Simulation summary

When cubic TlNiNb (space group F-43m) is calculated with r²SCAN+rVV10, the formation energy is 0.08 eV per atom.
When cubic YTl3F6 (space group Fm-3m) is calculated with HSE, the formation energy is -2.72 eV per atom.
We ran r²SCAN on tetragonal IrW4 (space group I4/m) and found that its formation energy is 0.13 eV per atom.
We ran r²SCAN on hexagonal Al3Tl4Ge3O12Cl (space group P6_3) and found that its formation energy is -2.01 eV per atom.
We ran r²SCAN on cubic Pd3SrH (space group Pm-3m) and found that its formation energy is -0.40 eV per atom.
When α-strontium monoaluminate is calculated with r²SCAN, the formation energy is -3.32 eV per atom. In the lab, SrAl2O4 (P21) shows a formation enthalpy of -554.98 kcal/mol (298 K).
When hexagonal TlInSe2 (thallium indium selenide) (space group P6_3/mmc) is calculated with r²SCAN, the formation energy is -0.65 eV per atom.
When orthorhombic Ga2MgSi2O8 (space group Cmce) is calculated with r²SCAN, the formation energy is -2.61 eV per atom.